When the (023) face of BiY4S2 (#63) is calculated with r²SCAN, the surface energy is 0.90 J/m2.
When the (10-12) surface of NaGeSbTe3 (P3m1) is calculated with r2SCAN+rVV10, the surface energy is 0.32 J/m2.
When the (105) face of TlSm2H2 (#139) is calculated with r²SCAN, the surface energy is 1.18 J/m2.
We ran r2SCAN+U on the (100) surface of Ni2Te3O8 (C2/c) and found that its surface energy is 0.52 J/m2.
When the (110) face of InAgSiTe4 (#82) is calculated with r2SCAN+rVV10, the surface energy is 0.46 J/m2.
When the (10-11) face of CdAuPr (#189) is calculated with r²SCAN, the surface energy is 1.04 J/m2.
We ran r2SCAN+D4 on the (001) surface of I-Cu2WS4 (I-42m) and found that its surface energy is 0.15 J/m2.
When the (100) face of GaZn2Ti3 (#65) is calculated with PBEsol, the surface energy is 1.91 J/m2.
When the (110) face of MoHfO4 (#12) is calculated with PBEsol, the surface energy is 1.57 J/m2.
We ran r²SCAN on the (210) face of ReW2Ti (#216) and found that its surface energy is 3.65 J/m2.
We ran r2SCAN+rVV10 on the (211) face of Bi2SnLa4 (#122) and found that its surface energy is 0.97 J/m2.
We ran r2SCAN+rVV10 on the (102) face of Al2BeSiN4 (#121) and found that its surface energy is 2.80 J/m2.
We ran r²SCAN on the (110) face of Ga2Ag2SeS3 (#5) and found that its surface energy is 0.43 J/m2.
When the (130) face of BiSnSm (#63) is calculated with r2SCAN+rVV10, the surface energy is 0.92 J/m2.
When the (10-2) face of PdZnLa2O6 (#14) is calculated with r²SCAN, the surface energy is 1.43 J/m2.
We ran r²SCAN on the (001) surface of ZnAlSbTe (Pmm2) (remark: may be polar) and found that its surface energy is 0.55 J/m2.